First-principles data

Formula; Method; Remark; Defect segregation energy, E_seg, from the NiAl bulk to the boundary (negative for attraction) [eV]
in-plane migration of the N interstitial along the Σ5 (210)[001] symmetric tilt boundary of CsCl-structure NiAl; PBEsol; not checked against measurements; -1.58